Computed values

formula, system, method, remark, result
gaseous PI3, name: phosphorus triiodide, r2SCAN-D4//ωB97X-D3(BJ), this method's mean absolute error is over its lab check's limit, IP_vert 8.70 eV
gaseous LaCl, name: lanthanum monochloride, CCSD(T)//ωB97X-D3(BJ), "a ground state's spin is unsure; not a one-electron transition, so may not be a spectrum's first strong band", IP_vert 5.76 eV
gaseous SnHCl, name: chlorohydridotin, PBE0-D3(BJ)//ωB97X-D3(BJ), not checked against measurements, IP_vert 9.20 eV; adiabatic ionisation energy to the rearranged cation 8.50 eV; vertical electron affinity (VEA) 1.30 eV; adiabatic electron affinity (AEA) 1.45 eV; first VDE of the corresponding monoanion 1.52 eV
gaseous GeH(OH)3, name: trihydroxygermane, ωB97M-V//ωB97X-D3(BJ), not checked against measurements, IP_vert 11.57 eV; adiabatic IE 10.70 eV